crystal, symmetry, case, theory, remark, result
[Ge(H2SiO4)(OH)4]2− in water, -, "trigonal bipyramidal, singlet, ligand bound by 1 O, protonated at O ×2; ligand, in any protonation state: silicate", B3LYP-D4/C-PCM with no outer waters, -, O-H bond length of the most positive H 0.968 Å; zero-point energy 241.3 kJ/mol; coordination number of Ge 5
gaseous Pb(OH), -, name: hydroxolead, r2SCAN-D4//ωB97X-D3(BJ), not checked against measurements, vertical ionization energy 7.15 eV; adiabatic ionization energy 7.06 eV; vertical electron affinity 0.76 eV; adiabatic electron affinity 0.88 eV; anion vertical detachment energy 0.91 eV
amorphous SiO2 terminated with free OH groups at 1.4 per nm², -, "etch step (*O)2SiF2 + HF(g) + HF(g) → (*O)SiF3 + *OH + HF(g) (HF breaking the Si-O back bond, with a second HF as the proton's relay; once the site has reacted with 1 HF), at the Si atom initially bonded to two F (1.58, 1.58 Å) and two O (1.59, 1.60 Å), 1.60 Å bond cleaved, 1.45 nm² surface cell", r2SCAN+rVV10, "this method missed its lab check on barriers; a lower adsorbed state, with the proton already passed, may exist; one patch of a glass that a learned potential made; one site of one small amorphous model; the surface is metastable, as it has a lower form", activation barrier (from the adsorbed state) 0.60 eV
single H atom trapped in an O vacancy in low-density amorphous InGaZnO4 (5.53 g cm⁻³), -, "average of 3 sites, each surrounded by 3 In + 1 Ga", HSE06, "a learned potential made the glass; not checked against measurements; leaves out levels buried in the valence band; some of its traps are shallow in r2SCAN, and may ionise in a larger cell", filled Kohn-Sham defect level relative to the conduction band minimum (charge -1) -1.45 eV
Ru(tmm)(CO)2 adsorbed on Ru(0001), -, tmm: trimethylenemethane, rev-vdW-DF2, this method missed its lab check, "formation energy (against Ru(s), CH4(g), H2O(g) and H2(g)) 5.36 eV"
hexagonal GaN (gallium nitride), "P63mc, #186", "hexagonal wurtzite, shear plane (11-20), shear direction [0001], cell otherwise free to deform", r2SCAN, -, true shear stress (at 21% shear strain) 19.5 GPa; true shear stress (at 24.5% shear strain) 22.3 GPa; true shear stress (at 28% shear strain) 24.9 GPa; true shear stress (at 31.5% shear strain) 27.1 GPa
bulk solid phase of In2O3, Ia-3, etch reaction 1/2 In2O3(s) + 3 HCl(g) + 2 N2H4(g) → InCl3(N2H4)2(g) + 1.5 H2O(g), HSE06-D3(BJ)//r2SCAN+rVV10, only r2SCAN+rVV10 has a lab check's verdict, overall reaction energy per atom removed -2.61 eV
CF3CF2CHF2⁺ → F⁺ + CF3CF2CHF in the gas phase, -, "parent molecule: 1,1,1,2,2,3,3-heptafluoropropane", ωB97M-V//ωB97X-D3(BJ), not checked against measurements, dissociation energy at 0 K 10.69 eV
gaseous SnH3(NHtBu), -, name: (tert-butylamido)trihydridotin, ωB97M-V//ωB97X-D3(BJ), the ion is at best metastable, Sn 5p share of the extra electron's orbital in the relaxed anion 39 %; N 2p share of the extra electron's orbital in the relaxed anion 20 %; Sn 5s share of the extra electron's orbital in the relaxed anion 16 %; H 1s share of the extra electron's orbital in the relaxed anion 16 %; share of the extra electron's orbital in the relaxed anion that lies outside the free atoms' occupied shells 5 %; root-mean-square radius of the extra electron's orbital in the relaxed anion 2.3 Å
orthorhombic Ni2Sc3Si3, "Cmcm, #63", "structure optimized with r2SCAN, axes chosen so that c > b > a", HSE06, -, ballistic conductance per area (across the (111) plane) 0.288 ×10¹⁵ S/m²
amorphous 3:1:2 indium-gallium-zinc oxide, -, "O atom (neighbours Ga at 1.87 Å (which has 4 O), Zn at 1.98 Å (4 O), Zn at 1.99 Å (4 O), In at 2.54 Å (4 O); 3.35 Å from the defect) at an O vacancy (charge 0; the missing O was bonded to 2 In and 1 Ga; nearest metals Ga at 1.5 Å, In at 1.8 Å, In at 2.5 Å, Ga at 3.4 Å and Zn at 3.5 Å), spectral broadening 1 eV, measured ZnO peak used as the energy calibration standard", r2SCAN with a full core hole, not checked against measurements; a learned potential made the glass, peak cross-section of the O K-edge absorption (1st of 2 peaks) 1.17 Mb; peak cross-section of the O K-edge absorption (2nd of 2 peaks) 0.37 Mb
Ni on the Al site at the Σ3 (112)[1-10] symmetric tilt grain boundary of CsCl-type RuAl, -, areal solute density 1.15 atoms/nm², LAK + Landauer transport, "the same calculation in r2SCAN missed its lab check on pure metals' clean boundaries; a lower, rearranged form isn't counted; may not be converged", specific resistance added to the clean boundary's 0.132 fΩ m²; specific resistance 0.829 fΩ m²; mean electron reflection probability 53.1 %; Landauer conductance per area 0.6400 ×10¹⁵ S/m²
"MoSi2(10-11) surface reaction CNH* → CN* + H* (hexagonal crystal structure, Si-terminated slab)", -, -, harmonic transition-state theory on r2SCAN+rVV10//rev-vdW-DF2, the same calculation in rev-vdW-DF2 missed its lab check on barriers, log10 of the forward rate constant in s⁻¹ (200 °C) 1.3; log10 of the forward rate constant in s⁻¹ (300 °C) 3.4; log10 of the forward rate constant in s⁻¹ (400 °C) 4.9
free pair of neutral technetium and indium atoms, -, "lowest state identified, negative values mean the indium end is negative", scalar-relativistic r2SCAN, -, dipole moment (0.8 Å apart) -5.18 D; dipole moment (0.9 Å apart) -5.83 D; dipole moment (1 Å apart) -6.38 D; dipole moment (1.1 Å apart) -6.13 D; dipole moment (1.2 Å apart) -5.18 D; dipole moment (1.3 Å apart) -4.17 D
Al/Rh-terminated RhAl(110) with adsorbed CO, -, -, RPBE//rev-vdW-DF2, the same calculation in rev-vdW-DF2 missed its lab check on binding energies, harmonic free energy of adsorption at 10 Pa (200 °C) -0.37 eV; harmonic free energy of adsorption at 10 Pa (300 °C) -0.15 eV; harmonic free energy of adsorption at 10 Pa (400 °C) 0.08 eV
amorphous 2:2:1 indium-gallium-zinc oxide, -, "O atom (bonded to 1 In and 2 Ga at 1.85 to 2.11 Å) (the lower in coupling of 2 such), pristine, quenched model 5", r2SCAN with semicore states, such values missed their lab check; a learned potential made the glass, quadrupole coupling C_Q of ¹⁷O 4.46 MHz
"aqueous cleavage of the Si-H bond of Si-H at a corner of a ten-atom cage cut from silicon and capped with H, as on a (111) face (a cluster model of silicon) by HF2⁻", -, "extra explicit waters: 3, etchant: 1 M, mechanism: associative", ωB97M-V/SMD//B3LYP-D4, this method missed its lab check; the change with temperature is unreliable, "Gibbs energy barrier at 80 °C (largest rise from the reactants or any minimum reached first) 132.9 kJ/mol; log10 of the Eyring rate per bond in s⁻¹ (80 °C, 1 mol/L of etchant) -6.8"
Mg at the fcc Rh Σ5 (210)[001] symmetric tilt GB, -, "Rh-site substitution, d = 3.7 Å from the GB plane, GB area per solute 0.81 nm²", r2SCAN, this method missed its lab check, segregation energy from a substitutional site in bulk Rh (negative if bound) -0.07 eV
"Sc-substituted AlN in the layered hexagonal phase, kept flat, with Sc at 25% cation-site occupancy", -, "epitaxial constraint: wurtzite-phase (0001), biaxial strain 0%, single quasirandom configuration, Al36Sc12N48", r2SCAN, not checked against measurements, energy relative to the wurtzite film 291.5 meV per formula unit
As-terminated In0.5Ga0.5As(001) capped with Al2O3, -, In atom (bonded to 3 As at 2.55 to 2.56 Å; 4.2 Å from the defect's centre; 5.7 Å into the In0.5Ga0.5As from the interface) at O on As's site with added H (charge +2; 3.0 Å into the In0.5Ga0.5As from the interface) in a stack, HSE06 ΔSCF, atoms' shifts narrowly missed their lab check; one small model of the interface; the alloy is an ordered stand-in, core-level In 3d binding-energy shift (relative to the same atom without the defect) 0.88 eV
Sc(C2H5)Cp2 adsorbed on Al/Sc-terminated Al3Sc(111), -, -, optB88-vdW//rev-vdW-DF2, "the same calculation in rev-vdW-DF2 missed its lab check; some starts fell apart, so it may be short-lived", "formation energy (against Sc(s), CH4(g) and H2(g)) 9.21 eV"
rhombohedral CaSi2 (calcium disilicide), "R-3m, #166", "random vacancies on the Si sublattice, 6.1 defects per 100 lattice sites, i.e. 9% of the Si sublattice", PBEsol, -, density 2.42 g/cm³; volume change from the perfect crystal with as many sites (uncertain by 0.5 points or more) -2.2 %
c-[C(CHCH)CHCHCHCHCH]* + O* → c-[C(CHC)CHCHCHCHCH]* + OH* on Mo(111), -, -, rev-vdW-DF2, this method missed its lab check, activation barrier from the separately adsorbed reactants 0.64 eV
Pt adsorbed on free-standing single-layer 2H-MoSe2, -, -, r2SCAN+rVV10, not checked against measurements, formation energy when neutral (from fcc Pt) 3.12 eV